First-principles data

HSE06 on r2SCAN geometries run on BAs:Ge (F-43m, [Ge] = 2.3×10²¹ cm⁻³, 6.25% of the B sublattice), neutral dopants in a periodic supercell, undoped r2SCAN lattice parameters, without SOC (remark: this method missed its lab check) finished: computed change in the band gap on doping (between the host-like band edges) = -0.206 eV